Computed values

When TiRuGe [Ima2] is calculated with r2SCAN, the crystal density is 8.28 g/cm3, the signed distance to the hull of all other phases (positive above) is 7 meV/atom, the energy of cohesion is 5.68 eV atom⁻¹ and the density of states at the Fermi energy is 0.30 per eV per atom.

When a (11-20)-oriented surface of zinc scandium oxide Zn2Sc2O5 [R3m, rhombohedral] is calculated with r2SCAN, the surface energy σ is 1.08 J/m^2.